| Compound | Space group | Case | Method | Remark | Result |
|---|---|---|---|---|---|
| In₂Te | C2/m, monoclinic | -4.5% biaxial strain in (001), no Poisson relaxation | DFT-r2SCAN | without LO-TO splitting | highest optical phonon frequency at Γ 143 1/cm |
| BaAuZn₂ | R3m, rhombohedral | - | DFT-PBEsol | - | lowest q = 0 optical phonon frequency ν_opt (minus sign if imaginary) 52.43 1/cm; phonon contribution to the basal-plane electrical resistivity at 300 K 25.75 μΩ·cm; phonon-limited electrical resistivity ρc at 300 K 78.83 μΩ·cm; electron-phonon interaction constant lambda 0.686; electron mean free path at 300 K 4.640 nm |